First-principles data

Q: What does HSE06 (partly with r2SCAN force constants) + T-matrix and Boltzmann transport give for the point defect Pb_Si in zinc blende Ge0.5Si0.5 (ordered approximant, 1×10²⁶ neutral defects/m³) (remark: the same calculation in r2SCAN missed its lab check; the real, disordered material conducts heat much less well)?
A: The lattice thermal conductivity at 300 K with a boundary scattering length of 20 nm is 8.32 W/(m·K), the lattice thermal conductivity at 300 K with a boundary scattering length of 100 nm is 17.1 W/(m·K) and the lattice thermal conductivity at 300 K with a boundary scattering length of 1000 nm is 26.8 W/(m·K).

Q: What does a collision-limit estimate on PBE0-D3(BJ) with Lindemann falloff give for the gas-phase reaction cyclo[CH(CH(CH3)2)CH2CH2CH(CH3)CH2CH2] → cyclo[CH(CH3)CH2CH2CHCH2CH2] + CH3CHCH3 (remark: not checked against measurements)?
A: The log10 of the upper limit to the rate constant in s⁻¹ at 300 °C in 100 Pa of N2 is -8.1.

Task: estimate the DFT-PBEsol result for a perfect crystal of bcc Mo (stretched perpendicular to the (114) plane at 0 K, zero lateral and shear strain, smallest unit cell, which cannot slip, positive values tensile).
Answer: normal stress at 0% strain -0.2 GPa, normal stress at 3% strain 12.6 GPa, normal stress at 6% strain 22.7 GPa, normal stress at 9% strain 30.3 GPa, normal stress at 12% strain 35.9 GPa and normal stress at 15% strain 39.5 GPa

Q: What does r2SCAN+rVV10 give for Ti(NMe2)4 adsorbed on Ru(0001), with a full layer of H in fcc hollows (coverage 0.99 per nm², intact) (remark: at best metastable, as a reacted form is lower in r2SCAN+rVV10)?
A: The Q_Bader(adsorbate), net is 0.09 e and the work function shift upon adsorption is -0.77 eV.

Q: What does r2SCAN+rVV10 give for a Ga atom (in a molecule with no bond to the surface; bonded to 3 C) of intact adsorbed GaEt3 on am-SiO2 with a surface OH concentration of 4.1 per nm² (adsorbed at an areal density of 0.69/nm²) (remark: one small patch, and a learned potential made the glass; the surface is metastable, as it has a lower form)?
A: The smallest bond length d(Ga–C) is 1.97 Å, the longest Ga-C bond distance is 2.00 Å and the vertical distance above the highest heavy atom of the adsorbate-free surface is 0.6 Å.

Q: What does LAK + Boltzmann transport with a constant relaxation time give for HfPtAl in P-62m, No. 189 (r²SCAN geometry) (remark: the same calculation in r2SCAN missed its lab check on Hall coefficients for a constant mean free path; so anisotropic that a polycrystal's value can lie far from the mean)?
A: The ordinary Hall coefficient for B ∥ a and ωcτ ≪ 1 at 295 K (RH < 0 for electrons) is 6.36 ×10⁻¹⁰ m³/C, the normal Hall coefficient at 295 K in a weak magnetic field parallel to c (negative for n-type conduction) is 11.7 ×10⁻¹⁰ m³/C and the directionally averaged low-field Hall coefficient R0 at T = 295 K is 8.14 ×10⁻¹⁰ m³/C.

Q: What does a collision-limit estimate on r2SCAN-D4//PBE0-D3(BJ) give for the gas-phase reaction MnCp(CO)2(NCMe) → MnCp(CO)2 + MeCN (NCMe: acetonitrile) (remark: not checked against measurements; a ground state's spin is unsure)?
A: The log10 of the upper limit to the high-pressure-limit rate constant (s⁻¹) at 200 °C is 3.8, the log10 of the upper limit to the high-pressure-limit rate constant (s⁻¹) at 300 °C is 6.5 and the log10 of the upper limit to the high-pressure-limit rate constant (s⁻¹) at 400 °C is 8.3.

Q: What does LAK + Landauer transport give for the fcc Cu(111) / Zr-terminated CuAl2-type Zr2Si(110) junction (listed from the bottom up, matched at 13:3 surface cells, strained by up to 1.4%, each crystal's close-packed rows turned from the last one's by 11°) (remark: the same calculation in r2SCAN missed its lab check on sharp joins of pure metals; an idealized interface)?
A: The RA is 3.92 fΩ m², the mean electron reflection probability for incidence from the lower Cu is 85.3 %, the mean electron reflection probability, upper Zr2Si side is 42.9 % and the G/A (Landauer) is 0.1636 ×10¹⁵ S/m².

Q: What does scalar-relativistic ωB97M-V give for a neutral Br atom interacting with a neutral W atom in vacuum (energy: CM frame, scattering: classical, potential: repulsive part, state: lowest found) (remark: not checked against measurements)?
A: The σm at 100 eV is 4.93 Å², the σm at 300 eV is 3.15 Å², the σm at 1000 eV is 1.76 Å² and the σm at 3000 eV is 0.982 Å².

Q: What does harmonic transition-state theory on RPBE//rev-vdW-DF2 give for surface decomposition of CH3CHO* to CH3CO* + H* on the Al termination of RuAl(100)?
A: The base-10 logarithm of the forward reaction rate constant in s⁻¹ at 200 °C is 6.9, the base-10 logarithm of the forward reaction rate constant in s⁻¹ at 300 °C is 8.0, the base-10 logarithm of the forward reaction rate constant in s⁻¹ at 400 °C is 8.7, the 300 °C reverse rate constant per site at unit coverages, log10(k/s⁻¹) is 8.6 and the log10 of the reaction probability per gas-surface collision at 300 °C is -1.0.

Task: estimate the PBEsol ΔSCF on HSE06 geometries result for a Ga atom (bonded to 3 N at 1.98 to 2.01 Å and 1 Si at 2.52 Å; 0.0 Å from the defect's centre; 0.5 Å into the GaN from the interface at the Ga face (0001) of GaN) at a Ga dangling bond (backed by three N) (charge -1; 0.5 Å into the GaN from the interface at the Ga face (0001) of GaN) in a stack of Si3N4/GaN (polar faces) (remark: atoms' shifts narrowly missed their lab check; one small model of the interface; the defect has rebonded away from its first site).
Answer: Ga 2p XPS chemical shift relative to the average binding energy inside defect-free GaN -0.48 eV, initial-state Ga 2p CLS vs. the mean line of the defect-free GaN interior -0.26 eV and core-hole relaxation part of the Ga 2p chemical shift with respect to the mean line inside the defect-free GaN -0.22 eV

Task: estimate the LAK on r2SCAN geometries result for an In atom (bonded to 5 O; 3.58 Å from the defect) at an O vacancy holding two H (charge 0; as two H on metals; the missing O was bonded to 3 In and 1 Zn; nearest metals In at 1.9 Å, In at 2.5 Å, In at 2.5 Å, Zn at 2.6 Å and In at 3.6 Å) in amorphous In-Ga-Zn oxide (In:Ga:Zn = 5:1:3) (remark: such values missed their lab check, which had only other elements; a learned potential made the glass).
Answer: QCC C_Q for In-115 -185 MHz

Q: What does r2SCAN with semicore states give for a Zn atom (bonded to 4 O at 1.88 to 2.08 Å) in amorphous multicomponent oxide with In, Ga and Zn cations in a mole ratio of 1:1:4 (quenched sample no. 4, free of defects) (remark: such values missed their lab check; a learned potential made the glass)?
A: The QCC C_Q for Zn-67 is 35.2 MHz.

Q: What does DFT-r2SCAN give for an interstitial Rb atom in OSG (SiCOH) with two methyl groups per three Si atoms (charge state +1, averaged over cells) (remark: not checked against measurements; the glass is a bond-switching model)?
A: The barrier for 10 Å migration out of its deepest site is 0.85 eV.

Q: What does HSE06 on r2SCAN geometries give for Co migration by the vacancy mechanism in MoP in P-6m2 (on Mo's site, paired with a vacancy of Mo) (remark: not checked against measurements; a hybrid on so coarse a k-mesh is unreliable in a metal; activation energies built on it missed their lab check)?
A: The migration barrier within the (001) plane is 3.77 eV.

Q: What does RPBE//rev-vdW-DF2 give for an adlayer of atomic P on Co/Si-terminated CoSi2(110) (1.21 nm² cell) (remark: not checked against measurements; lies above a mixture of thinner and denser layers in rev-vdW-DF2)?
A: The adsorbate formation energy averaged over the layer, 7.4 nm⁻², with chemical potentials set by PH3(g) and H2(g) is -0.46 eV.